When Pd2Cl5F3 (space group Cm) is calculated with CHGNet 0.3.0 (machine-learned potential) (remark: without LO-TO splitting), the highest zone-center phonon is 509 cm-1. We ran Stillinger-Weber (force field) on CdHg2Zn2S5 (space group R3m) (remark: without LO-TO splitting) and found that its highest zone-center phonon is 447 cm-1. When TaNb3C2As2 (space group No. 156) is calculated with PET-OMat-S (machine-learned potential), the formation energy is -0.63 eV/atom. When LiCa2AgBr6 (space group No. 146) (+3% uniaxial strain along [1-100]) is calculated with DFT-HSE06, the calculated smallest direct gap is 4.539 eV, the energy relative to the unstrained cell is 1.770 meV/atom and the uniaxial stress, positive in tension is 0.639 GPa. We ran DFT-r2SCAN on InAl4AsSb4 (space group R3m) (-0.75% uniaxial strain along [11-20]) and found that its volume is 29.1 Å³/atom. We ran DFT-r2SCAN on TaNiGe (space group No. 186) and found that its resistivity at 300 K is 35.6 μΩ cm. When Ba3Sn2S7 (space group No. 139) is calculated with DFT-PBEsol, the bulk modulus is 54 GPa. When SnCuGe (space group No. 216) is calculated with HSE12s (remark: doubtful), the density of states within about 0.2 eV of the Fermi level is 0.459 states/eV per atom and the mean Fermi velocity is 11.01 10⁵ m/s. When Na2TeBr4I2 (space group No. 87) is calculated with DFT-PBEsol, the formation energy is -0.94 eV/atom. When CdLa3O (space group No. 221) is calculated with DFT-r2SCAN, the lowest optical phonon at the zone centre (negative if imaginary) is 63.70 cm⁻¹. We ran HSE03 on Cr4Pd (space group No. 69) and found that its density of states within about 0.2 eV of the Fermi level is 0.735 states/eV per atom. When HgHfN2 (space group R-3m) is calculated with DFT-PBEsol, the lowest optical phonon at the zone centre (negative if imaginary) is 67.01 cm⁻¹. We ran DFT-PBEsol on PbSn4Te5 (space group No. 166) and found that its shear modulus (Hill average) is 29.05 GPa, its Young's modulus (Hill average) is 72.13 GPa, its elastic constant C11 is 83.71 GPa, its elastic constant C12 is 19.25 GPa, its elastic constant C13 is 36.21 GPa and its elastic constant C33 is 67.68 GPa. We ran r²SCAN+D3(BJ) on Zr2TaN3 (space group Immm) and found that its volume is 11.4 Å³/atom. We ran HSE06+BSE on B5N4P (space group No. 82) and found that its refractive index at 589 nm with excitons is 2.376. We ran AM05 on SrRuO4F (space group No. 12) and found that its density of states within about 0.4 eV of the Fermi level is 0.519 states/eV per atom, its spin polarisation near the Fermi level is 39.28 % and its largest spin moment on one atom is 0.498 μB.